Computed values

r2SCAN predicts that Pb6B10O21 [P-1] has a rigidity modulus of 27.3 GPa, a Young's modulus E of 67.7 GPa, a Poisson's ratio of 0.24, a density ρ of 6.09 g/cm³, a bulk modulus B of 33.9 GPa and a universal anisotropy index (5G_V/G_R + K_V/K_R − 6) of 2.7. r2SCAN+U+rVV10 shifted to the HSE06 gap predicts that CrI2Br [C2/m] has a n_∞ of 2.39, an optical permittivity ε_opt of 5.73, a RI at 589 nm of 2.83, a double refraction at long wavelengths of 0.225, a double refraction for 589 nm light of 0.444 and a direct absorption onset at α = 1 μm⁻¹ of 2.20 eV. r2SCAN gives Mg2SbO2(AsO4) [Cmcm] a number of electrons in occupied 4p states per As atom of 1.2, a DOS-weighted average of E − E_VBM over occupied As 4p states of -4.96 eV, a number of electrons in occupied 2p states per O atom of 5.2 and a DOS-weighted average of E − E_VBM over occupied O 2p states of -2.77 eV. r2SCAN predicts that TiAu9 [C2/m] has an imaginary dielectric function ε_2 (interband only) at 3 eV of 9.6 and an imaginary dielectric function ε_2 (interband only) at 5 eV of 5.7. r2SCAN gives HfTiMoCo [P4mm] an elastic constant C11 of 235 GPa, an elastic constant C12 of 139 GPa, an elastic constant C13 of 102 GPa, an elastic constant C33 of 277 GPa, an elastic constant C44 of 54.4 GPa and an elastic constant C66 of 65.1 GPa. r2SCAN predicts that CaPdIO6 [P-31c] has a m_h (∥ ab) of 38 m0. r2SCAN gives SrCa2Cu2Si2 [R-3m] a L* of 79, a CIE a* of -6, a CIE 1976 b* coordinate of 7 and a CIELAB chroma C* of 9. r2SCAN predicts that YZrAg6 [Pmm2] has a real permittivity ε′ at 633 nm of -1.4 and a dielectric loss factor ε″ at 633 nm wavelength of 16. r2SCAN shifted to the HSE06 gap + spin-orbit coupling gives BiZrTaO6 [P-31c] a n_∞ of 2.27, an optical permittivity ε_opt of 5.14, a RI at 589 nm of 2.36, a double refraction at long wavelengths of 0.062, a double refraction for 589 nm light of 0.054 and an Abbe coefficient of 18. r2SCAN+U gives AgPu4O12 [P-1] a principal EFG component V_zz at the Ag site of 1.03 ×10²¹ V/m² and an EFG asymmetry parameter η at the Ag site of 0.51. HSE06 gives CaAg2SiTe4 [I-42m] a calculated band-gap energy of 1.94 eV. r2SCAN predicts that Ga8Al3 [C2/m] has a real permittivity ε′ at 633 nm of -64 and a dielectric loss factor ε″ at 633 nm wavelength of 16.